{"formula": "SbTaBi₂Br₂", "sg": "P6̄m2", "xc": "SevenNet-l3i5 (machine-learned potential)", "remark": "doubtful: it includes the strain energy of another functional's geometry", "enthalpy of formation [eV atom⁻¹]": 0.03}
{"formula": "CoNi₃Sn₄", "sg": "R3", "xc": "GGA-PBEsol", "enthalpy of formation [eV atom⁻¹]": -0.07}
{"formula": "luberoite (Pt₅Se₄)", "xc": "optB88-vdW", "remark": "doubtful: it includes the strain energy of another functional's geometry", "enthalpy of formation [eV atom⁻¹]": -0.25, "expt.": "formation enthalpy -265.4 kJ/mol (298 K)"}
{"formula": "SnGe₄Pb", "sg": "P3m1", "xc": "r²SCAN", "enthalpy of formation [eV atom⁻¹]": 0.14}
{"formula": "Fe5CoPtNi", "sg": "P4/mmm", "xc": "MACE-MPA-0 (machine-learned potential)", "enthalpy of formation [eV atom⁻¹]": -0.03}
{"formula": "TiZrMo₄N₆", "sg": "P3m1", "xc": "WC", "remark": "doubtful: it includes the strain energy of another functional's geometry", "enthalpy of formation [eV atom⁻¹]": -0.92}
{"formula": "Sr₃Zr₃In₂N₂", "sg": "P4̄m2", "xc": "PET-OMat-S (machine-learned potential)", "enthalpy of formation [eV atom⁻¹]": -0.54}
{"formula": "SiSn", "sg": "P6₃mc", "xc": "GGA-PBE", "enthalpy of formation [eV atom⁻¹]": 0.16}
{"formula": "BaSrHf₂O₆", "sg": "Amm2", "xc": "GGA-PBEsol", "enthalpy of formation [eV atom⁻¹]": -3.35}
{"formula": "Ga₂Al₂NP₃", "sg": "Pm", "xc": "PBEsol+D3", "remark": "doubtful: it includes the strain energy of another functional's geometry", "enthalpy of formation [eV atom⁻¹]": -0.52}
{"formula": "Pd₂Pt₃", "sg": "R3̄m", "xc": "MACE-MPA-0 (machine-learned potential)", "enthalpy of formation [eV atom⁻¹]": -0.03}
{"formula": "Y₂GeSiO₇", "sg": "Cm", "xc": "vdW-DF-cx", "remark": "doubtful: it includes the strain energy of another functional's geometry", "enthalpy of formation [eV atom⁻¹]": -3.01}
{"formula": "Ga₅AlSb₆", "sg": "P3m1", "xc": "GGA-PBEsol", "enthalpy of formation [eV atom⁻¹]": -0.12}
{"formula": "Cu₂ReMoO₆", "sg": "R3̄", "xc": "rSCAN", "remark": "doubtful: it includes the strain energy of another functional's geometry", "enthalpy of formation [eV atom⁻¹]": -1.38}
{"formula": "Ga₃P₂Sb", "sg": "P3m1", "xc": "PET-OMat-S (machine-learned potential)", "enthalpy of formation [eV atom⁻¹]": -0.26}
{"formula": "Zr₃Ta₂Si₃", "sg": "P6₃/mcm", "xc": "MACE-MPA-0 (machine-learned potential)", "enthalpy of formation [eV atom⁻¹]": -0.78}
{"formula": "MnFePtCo₉", "sg": "P3m1", "xc": "optB88-vdW", "remark": "doubtful: it includes the strain energy of another functional's geometry", "enthalpy of formation [eV atom⁻¹]": 0.04}
{"formula": "WGe₂SiO₈", "sg": "P3m1", "xc": "r²SCAN", "remark": "doubtful: it includes the strain energy of another functional's geometry", "enthalpy of formation [eV atom⁻¹]": -1.77}
{"formula": "MgSi2", "sg": "P-3m1", "xc": "WC", "enthalpy of formation [eV atom⁻¹]": 0.04}
{"formula": "TaNb₃P₄", "sg": "C2", "xc": "MACE-MPA-0 (machine-learned potential)", "enthalpy of formation [eV atom⁻¹]": -0.95}
{"formula": "TaVSe₅", "sg": "Pm", "xc": "SCAN", "remark": "doubtful: it includes the strain energy of another functional's geometry", "enthalpy of formation [eV atom⁻¹]": -0.44}
{"formula": "hafnium zirconate", "sg": "P2₁", "xc": "GGA-PBEsol", "enthalpy of formation [eV atom⁻¹]": -3.59}
{"formula": "Mg₄CBr₄", "sg": "I4/mmm", "xc": "PET-OMat-S (machine-learned potential)", "enthalpy of formation [eV atom⁻¹]": -0.75}
{"formula": "C₃Si", "sg": "R3m", "xc": "TPSS", "enthalpy of formation [eV atom⁻¹]": 0.36}